Simulation summary

PbSnTe2 (P4/mmm)
functional: r2SCAN+rVV10
gap slope with pressure: -69.7 meV/GPa
calculated gap slope with log volume: 3.19 eV
calculated least direct gap slope with log volume: 3.19 eV
hydrostatic bulk modulus: 45.8 GPa